DFT results

compound & symmetry & case & functional & remark & result \\
\hline
gas-phase dissociation Al(tBu)3 → Al(tBu)2 + tBu & - & - & ωB97M-V//ωB97X-D3(BJ) & not checked against measurements & BDE(0 K) 2.92 eV \\
In-O bond breaking by HF(aq) plus H₃O⁺(aq) in In₂O₃ modeled as an InF₂(H₂O)-OIn(OH)₂(H₂O) cluster & - & with 3 extra waters treated explicitly, 1 mol L⁻¹ preassembled etchant, metal first coordinates the incoming group & LC-ωPBE-D3(BJ)/SMD//B3LYP-D4 & this method missed its lab check; the change with temperature is unreliable; rough, as its top isn't a saddle; the metal has fewer neighbors than in many solids, so may react far more easily than its film; the metal may hold too few waters; ωB97M-V's barriers on metals are below measured ones; forms with a further bridge, which can be much lower, were left out & lg(k/s⁻¹) per bond from Eyring theory at 80 °C and c(preassociated etchant) = 1 mol/L 3.8 \\
amorphous In-Ga-Zn-O (In:Ga:Zn = 4:2:3) & - & Zn atom (neighbours O at 1.91, 1.98, 1.98 and 2.00 Å; nearest metal Zn at 2.80 Å), defect-free, melt-quenched sample 4 & HSE06 ΔSCF on r²SCAN geometries & not checked against measurements; a learned potential made the glass & Zn 2p core-level shift (CLS) from the mean Zn binding energy in the pristine film 0.29 eV \\
aqueous SiF₃-OSi(NH₂)₃ + HF + H₃O⁺ reaction (Si–O cleavage, silicon oxynitride cluster model) & - & 3 more waters included explicitly, 1 mol dm⁻³ etchant with its components already associated, proceeds associatively & ωB97M-V/SMD//B3LYP-D4 & this method missed its lab check & ΔG of the reactant complex vs. separated reactants (25 °C) -21.8 kJ mol⁻¹; relative Gibbs energy of TS1 (Si-F bond forming and H transfer, 25 °C, separated reactants taken as zero) -15.6 kJ mol⁻¹; Gibbs free energy of the first intermediate (adduct) relative to the separated reactants at 25 °C -64.7 kJ mol⁻¹; G_rel(TS2) at 25 °C (Si–O bond making, isolated reactants = 0) -41.6 kJ mol⁻¹; relative free energy at 25 °C of the adduct formed as the second intermediate, with the sum of the isolated reactants set to zero -75.4 kJ mol⁻¹; Gibbs free energy change for forming the third intermediate (adduct) from the isolated reactants at 25 °C -43.6 kJ mol⁻¹ \\
MoO2(NH3)Cl adsorbed on Mo/N-terminated β-Mo2N(001) & - & - & rev-vdW-DF2 & this method missed its lab check; some starts fell apart, so it may be short-lived & formation energy w.r.t. Mo(s) + HCl(g) + NH₃(g) + H₂O(g) + H₂(g) -4.87 eV \\
180° domain wall on (100) in polar orthorhombic (Pca21) ZrO₂ & - & with the tetragonal pattern reversed and the polar layers in register, strained across the polar axis by 0% along a and -3% along b & LDA on r²SCAN+rVV10 geometries & not checked against measurements & domain wall formation energy per unit area 154.3 mJ/m²; Eb for moving the whole wall by one step via oxygen crossing the cation plane 44.7 mJ/m² \\
gaseous MoOCl2⁺ & - & cation of: dichlorooxomolybdenum & ωB97M-V//ωB97X-D3(BJ) & - & multiplicity of the electronic ground state 2 \\
TaN & P-62m, no. 189 & oxygen trapped by the nitrogen vacancy, O coordinated by 5 Ta & r²SCAN & rough, from a coarse k-mesh & Ω_rel 0.5 Å³ \\
Si(111), with one H on each top Si atom & - & etch step (*Si)GeF3 + HF(g) → *SiH + GeF4(g) (HF breaking the last Ge-Si back bond), 1.15 nm² cell & r²SCAN+rVV10 & - & Ge-F distance at the transition state (a bond that the reaction forms) 1.92 Å; Si-H distance at the transition state (a bond that the reaction forms) 1.72 Å; scissile F–H bond length in the transition structure 1.36 Å; scissile Ge–Si bond length in the transition structure 2.66 Å; TS imaginary frequency (lower bound) 902 cm^-1 \\
SiHF2 adsorbed on Rh(111) & - & - & rev-vdW-DF2 & - & shortest interfacial Si–Rh bond, adsorbate Si to surface Rh 2.30 Å; maximum F–Si bond distance in the adsorbate 1.63 Å; intra-adsorbate Si–H bond length 1.49 Å \\
slab model of the orthorhombic Pca21 HfO₂ (001) surface (free-standing, 2 cation layers) & - & bulk P ∥ c, 1×2 cell, 1 × (O²⁻ addition at the +P face, O²⁻ removal at the −P face) per 52 Å² cell, ±P as cut & r²SCAN+rVV10 & not checked against measurements & energy of the parent bulk crystal relative to the bulk monoclinic (P21/c) phase 44.8 meV per cation \\
AlN(10-10), with one NH2 on each top Al and one H on each top N & - & band of the symmetric C-H stretch of CH3 bonded to N (one mode per cell) at the reacting site after the step N-H* + Hf(NEtMe)4 → N-Hf(NEtMe)3* + HNEtMe, 0.9 nm² cell & GGA-PBEsol & the product may have lower forms & ω_harm 2835 cm^-1 \\